{"compound": "the reaction Ru(Me-amd)2* + H* → Ru(Me-amd)* + HMe-amd* on Al/Ru-terminated RuAl(110)", "system": "HMe-amd: N,N'-dimethylacetamidine, Me-amd: N,N'-dimethylacetamidinate", "method": "RPBE//rev-vdW-DF2", "remark": "this method puts whole depositions too far uphill", "reaction energy (each species adsorbed separately) [eV]": 0.11}
{"compound": "SiH2Cl2* → SiHCl2* + H* on Ni-precovered, Si-terminated NiSi2(111) (15.6 Ni/nm²)", "system": "periodic surface cell of 1.15 square nanometres", "method": "RPBE//rev-vdW-DF2", "remark": "not checked against measurements; an adsorbed state may be short-lived; it may split as it lands", "reaction energy (each species adsorbed separately) [eV]": 0.19}
{"compound": "the reaction CH3CH2OH* → CH3CHOH* + H* on Rh(111) precovered with 1.9 acac per nm²", "system": "1.57 nm² cell, acac: acetylacetonate", "method": "rev-vdW-DF2", "remark": "not checked against measurements", "reaction energy (each species adsorbed separately) [eV]": 0.22}
{"compound": "(2×1)-reconstructed Si(100) carrying one Cl on every dimer atom", "system": "etch step (*Ge)(*Si)(*SiCl)SiCl + Cl(g) → (*Si)(*SiCl)SiCl2 + *Ge• (Cl• breaking the Si-Ge back bond, from the Si side; Ge in place of one of the site's Si neighbours), in-plane supercell area: 1.18 nm2", "method": "RPBE//r2SCAN+rVV10", "remark": "not checked against measurements; other bonds change too; without the halogen atom's spin-orbit coupling", "reaction energy (from the separated reactants to the product) [eV]": -0.84}
{"compound": "bond scission of adsorbed IrF4 that gives IrF3* and F* on iridium (100)", "method": "optB88-vdW//rev-vdW-DF2", "remark": "this method puts whole depositions too far uphill", "reaction energy (each species adsorbed separately) [eV]": -0.62}
{"compound": "reaction CHCHCH* → C2H2* + CH* on Al/Cu-terminated η2-CuAl(001) (axes b < c < a)", "method": "RPBE//rev-vdW-DF2", "remark": "not checked against measurements", "reaction energy (each species adsorbed separately) [eV]": 0.57}
{"compound": "elementary step *SiBr3N(CH3)2 → *SiBr2N(CH3)2 + *Br on tetragonal-phase MoSi2(110) with mixed Mo/Si termination", "method": "RPBE//rev-vdW-DF2", "remark": "not checked against measurements; an adsorbate has partly split", "reaction energy (each species adsorbed separately) [eV]": -0.38}
{"compound": "the reaction Co(acac)2* → Co(acac)* + acac* on Co/Si-terminated CoSi2(110)", "system": "acac: acetylacetonate", "method": "rev-vdW-DF2", "remark": "this method puts whole depositions too far uphill", "reaction energy (each species adsorbed separately) [eV]": -1.63}
{"compound": "Mo(110) with a terrace Cl density of 3.6 per nm²", "system": "etch step *MoCl + *Cl → MoCl2(g) (the Mo is an adatom, and takes Cl from the terrace), in-plane supercell area: 1.12 nm2", "method": "rev-vdW-DF2//r2SCAN+rVV10", "remark": "not checked against measurements", "reaction energy (to the adsorbed products, before desorption) [eV]": -0.23}
{"compound": "surface F-transfer reaction Al(CH3CH(CH2)CH3)2* + ZrF4* → Al(CH3CH(CH2)CH3)2F* + ZrF3* on ZrAl3(110) (D023 structure, Al-terminated)", "method": "optB88-vdW//rev-vdW-DF2", "remark": "this method puts whole depositions too far uphill", "reaction energy (each species adsorbed separately) [eV]": 0.55}
{"compound": "dissociation of adsorbed CH3CH2I to adsorbed CH3CHI and H on Ru(0001) with 2.5 preadsorbed acetylacetonate ligands per nm²", "system": "1.59 nm² cell, acac: acetylacetonate", "method": "RPBE//rev-vdW-DF2", "remark": "not checked against measurements", "reaction energy (each species adsorbed separately) [eV]": 0.06}
{"compound": "bare bixbyite-type In2O3(111)", "system": "ligand transfer O* + SOBr2 → O-SOBr* + Br*, which hands Br to a top In atom (originally bonded to 5 O), in-plane supercell area: 1.78 nm2", "method": "HSE06-D3(BJ)//r2SCAN+rVV10", "remark": "not checked against measurements; the ligand ends on another atom", "reaction energy (from the separated reactants to the product, at the best site found) [eV]": -3.12}
{"compound": "loss of one H atom from adsorbed CH3N(CH2)CH2CH2N to the surface, forming CH2N(CH2)CH2CH2N* and H*, on Al-terminated Ni2Al3(10-11)", "method": "RPBE//rev-vdW-DF2", "remark": "not checked against measurements", "reaction energy (each species adsorbed separately) [eV]": -0.08}
{"compound": "otherwise H-covered Al0.5Ga0.5N(0001)", "system": "reaction NH2* + H* → NH3(g) (recombinative desorption) at two neighbouring top atoms (Ga-NH2 and Ga-H), H on three top atoms in four, 1.02 nm² cell", "method": "rev-vdW-DF2//r2SCAN+rVV10", "remark": "not checked against measurements; one random arrangement of the alloy; the initial surface has a lower form; the surface rearranged as it relaxed", "reaction energy (to the separated products) [eV]": 2.85, "reaction energy (to the adsorbed products, before desorption) [eV]": 0.99}
{"compound": "Si0.5Ge0.5(100)-(2×1), with one Cl on each dimer atom", "system": "etch step (*Ge)(*Si)(*SiCl)GeCl + H(g) → (*Ge)(*SiCl)GeHCl + *Si• (H• breaking the Ge-Si back bond, from the Ge side), at a site with one Ge that starts bonded to Cl at 2.16, Si at 2.41, Si at 2.47 and Ge at 2.44 Å, whose 2.41 Å bond breaks, 1.22 nm² cell", "method": "RPBE//r2SCAN+rVV10", "remark": "not checked against measurements; one random arrangement of the alloy; other bonds change too", "reaction energy (from the separated reactants to the product) [eV]": -0.76}
{"compound": "the reaction CH3N(CH3)CH2CH2NCH3* → CH3N(CH3)CH2CH2NCH2* + H* on Al-terminated NiAl(100)", "method": "r2SCAN+rVV10//rev-vdW-DF2", "remark": "not checked against measurements", "reaction energy (each species adsorbed separately) [eV]": -0.48}